{"formula": "CaCl₂", "sg": "R3̄m, #166", "xc": "M05", "calculated band gap [eV]": 7.8, "experiment": "CaCl2 (Pnnm): band gap 10.5 eV (single crystal, XPS and quantum yield)"}
{"formula": "YScO3", "sg": "Imma", "xc": "HSE06", "calculated smallest direct gap [eV]": 5.218}
{"formula": "LaNi4Ag", "sg": "F-43m", "xc": "PET-OMat-S (machine-learned potential)", "lowest optical phonon at the zone centre (negative if imaginary) [cm⁻¹]": 98.95}
{"formula": "Mg₃Pd₆Ag₂Au", "sg": "C2/m, #12", "case": "+1.6% biaxial strain in (001), no Poisson relaxation", "xc": "SevenNet-l3i5 (machine-learned potential)", "energy relative to the unstrained cell [meV/atom]": 6.920, "mean in-plane stress, positive in tension [GPa]": 4.064}